Simulation summary

bare WC(0001), ending in W, ordered monolayer of the phosphonic acid C12H27O3P (R-PO(OH)2 → RPO3H* + ½ H2, R = dodecyl), coverage 3.42 molecules nm⁻², 1 per surface cell | rev-vdW-DF2 (remark: this kind of calculation missed its lab check) | monolayer thickness d between the uppermost atoms of the uncoated substrate and of the molecules, neglecting H: 12.7 Å
bare CoSi2(111), ending in a Si-Co-Si trilayer, ordered monolayer of the amine C10H6F17N (R-NH2 → RNH2*, R = 1H,1H,2H,2H-perfluorodecyl), coverage 2.34 molecules nm⁻², 2 per surface cell | rev-vdW-DF2 (remark: this kind of calculation missed its lab check) | monolayer thickness d between the uppermost atoms of the uncoated substrate and of the molecules, neglecting H: 10.6 Å
bare tetragonal SrTiO3(001), TiO2-ended, ordered monolayer of the amine C6H7N (R-NH2 → RNH2*, R = phenyl), coverage 4.95 molecules nm⁻², 3 per surface cell | rev-vdW-DF2 (remark: this kind of calculation missed its lab check; not every molecule is bonded to the surface) | monolayer thickness d between the uppermost atoms of the uncoated substrate and of the molecules, neglecting H: 5.9 Å
bare Cu(100), ordered monolayer of the phosphonic acid C11H23O3P (R-PO(OH)2 → RPO3H* + ½ H2, R = undec-10-enyl), 5.26 molecules per nm², 2 per cell | rev-vdW-DF2 (remark: this kind of calculation missed its lab check; a proton has passed between the heads, so the equation gives their average form) | monolayer thickness d between the uppermost atoms of the uncoated substrate and of the molecules, neglecting H: 15.9 Å
pristine (001) facet of monoclinic-phase ZrO2, ordered monolayer of the alcohol C10H5F17O (R-OH → RO* + H*, R = 1H,1H,2H,2H-perfluorodecyl, H* on a surface anion), coverage 3.73 molecules nm⁻², 1 per surface cell | rev-vdW-DF2 (remark: this kind of calculation missed its lab check) | monolayer thickness d between the uppermost atoms of the uncoated substrate and of the molecules, neglecting H: 13.4 Å
bare Ir(111), ordered monolayer of the carboxylic acid C8H8O2 (R-COOH → RCOO* + ½ H2, R = benzyl), 4.49 molecules per nm², 2 per cell | rev-vdW-DF2 (remark: this kind of calculation missed its lab check) | monolayer thickness d between the uppermost atoms of the uncoated substrate and of the molecules, neglecting H: 7.0 Å
pristine (110) face of NiAl, ordered monolayer of the thiol C11H24OS (R-SH → RS* + ½ H2, R = 11-hydroxyundecyl), coverage 3.46 molecules nm⁻², 2 per surface cell | rev-vdW-DF2 (remark: this kind of calculation missed its lab check) | monolayer thickness d between the uppermost atoms of the uncoated substrate and of the molecules, neglecting H: 11.0 Å
clean Pt(111), ordered monolayer of the carboxylic acid C12H24O2 (R-COOH → RCOO* + ½ H2, R = undecyl), coverage 4.28 molecules nm⁻², 2 per surface cell | rev-vdW-DF2 (remark: this kind of calculation missed its lab check) | monolayer thickness d between the uppermost atoms of the uncoated substrate and of the molecules, neglecting H: 13.5 Å
clean Ni(111), ordered monolayer of the phosphonic acid C12H24F3O3P (R-PO(OH)2 → RPO3H* + ½ H2, R = 12,12,12-trifluorododecyl), coverage 3.21 molecules nm⁻², 1 per surface cell | rev-vdW-DF2 (remark: this kind of calculation missed its lab check) | monolayer thickness d between the uppermost atoms of the uncoated substrate and of the molecules, neglecting H: 13.5 Å
bare (1-102)-oriented α-Al2O3 substrate, ordered monolayer of the phosphonic acid C6H7O3P (R-PO(OH)2 → RPO3H* + H*, R = phenyl, H* on a surface anion), coverage 4.11 molecules nm⁻², 2 per surface cell | rev-vdW-DF2 (remark: this kind of calculation missed its lab check; protons moved, so the layer isn't quite the equation's product) | monolayer thickness d between the uppermost atoms of the uncoated substrate and of the molecules, neglecting H: 6.3 Å
clean W(110), ordered monolayer of C6H6O (R-OH → RO* + ½ H2, R = phenyl), coverage 3.54 molecules nm⁻², 1 per surface cell | rev-vdW-DF2 (remark: this kind of calculation missed its lab check) | monolayer thickness d between the uppermost atoms of the uncoated substrate and of the molecules, neglecting H: 4.1 Å
bare Pd(111), ordered monolayer of the carboxylic acid C19H38O2 (R-COOH → RCOO* + ½ H2, R = octadecyl), 4.36 molecules per nm², 2 per cell | rev-vdW-DF2 (remark: this kind of calculation missed its lab check; r2SCAN+rVV10's magnetism here may be an artefact) | monolayer thickness d between the uppermost atoms of the uncoated substrate and of the molecules, neglecting H: 20.1 Å